DFT (r2SCAN) run on VP₂ (vanadium diphosphide) (C2/m, No. 12) finished: net spin moment = 0.00 μB/atom
DFT (r2SCAN) run on SrTa2Si4O14 (Amm2) finished: net spin moment = 0.00 μB/atom